At the SOGGA level, CaSb7Te6 (space group Pm, No. 6) (close dopant pair) (remark: doubtful: it includes the strain energy of another functional's geometry) shows an interaction energy of the pair (negative for attraction) of 0.179 eV.